Simulation summary

trigonal GaIn2Te3 (P-3m1), neutral H in an interstitial position (H_i), 24-atom cell, μi = μi(pure element) by PBE -> formation energy 0.71 eV
monoclinic Ga2InP2As (Cm), neutral vacant As site (Vac_As), 36-atom cell, μi = μi(pure element) by LDA (remark: doubtful: it includes the strain energy of another functional's geometry) -> formation energy 3.35 eV
trigonal MoW2TaS8 (P3m1), neutral S-on-W antisite defect (S_W) (site 2 of 2), 36-atom cell, μi = μi(pure element) by PET-OMat-S (machine-learned potential) (remark: doubtful: it includes the strain energy of another functional's geometry) -> formation energy 5.70 eV
GeBiSbTe4, neutral Ge vacancy in a sheet, 28-atom cell, from the pure elements by PBEsol -> formation energy 1.54 eV
monoclinic MnCs2Te2 (C2/c), neutral vacant Te site (Vac_Te), 30-atom cell, μi = μi(pure element) by PBE -> formation energy 3.47 eV
rhombohedral Al2PAs (R3m), neutral As-on-P antisite defect (As_P), 52-atom supercell under +1.2% (0001) biaxial strain ({111} of the parent cubic lattice), pure-element chemical potentials by PBE (remark: doubtful: it includes the strain energy of another functional's geometry) -> formation energy 0.27 eV
Ti3CN2 (P-3m1), neutral N vacancy, 24-atom cell, from the pure elements by PET-OMat-S (machine-learned potential) -> formation energy 2.75 eV
B2 FeCo (Pm-3m), neutral Co-on-Fe antisite defect (Co_Fe), in the iron-rich limit, using a cell of 32 atoms by PBE -> formation energy 0.52 eV
InGa2Al2N5 (Cm), neutral N vacancy (next to 4 Al), 30-atom cell, from the pure elements by PBEsol (remark: doubtful: it relaxed to a cell whose proportions differ from the given one's by over 8%) -> formation energy 5.27 eV
monoclinic CSi4 (C2/m), neutral vacant Si site (Vac_Si) (site 2 of 4), in the silicon-rich limit, using a cell of 30 atoms by revPBE (remark: doubtful: it includes the strain energy of another functional's geometry) -> formation energy 0.64 eV
monoclinic Ge3SiO8 (P2), neutral Si-on-Ge antisite defect (Si_Ge) (site 3 of 3), 24-atom cell, μi = μi(pure element) by PBE (remark: doubtful: it includes the strain energy of another functional's geometry) -> formation energy -3.12 eV
HfZrO4 (Pmn21), neutral Hf-on-Zr antisite, 24-atom cell, from the pure elements by PBEsol -> formation energy -0.37 eV
zinc blende GaP, neutral vacant P site (Vac_P), in the gallium-rich limit, using a cell of 32 atoms by PBE -> formation energy 2.68 eV
monoclinic ZnHg2Mg2Te5 (Cm), neutral vacant Hg site (Vac_Hg) (site 1 of 2), 30-atom cell, μi = μi(pure element) by PET-OMat-S (machine-learned potential) -> formation energy 1.76 eV
monoclinic MoPbO4 (C2/c), neutral vacant Mo site (Vac_Mo), 24-atom cell, μi = μi(pure element) by PBE (remark: doubtful: it includes the strain energy of another functional's geometry) -> formation energy 14.36 eV
trigonal NbTaTiC3 (P3m1), neutral Ti-on-Nb antisite defect (Ti_Nb), 24-atom cell, μi = μi(pure element) by MS2 (remark: doubtful: it includes the strain energy of another functional's geometry) -> formation energy -0.98 eV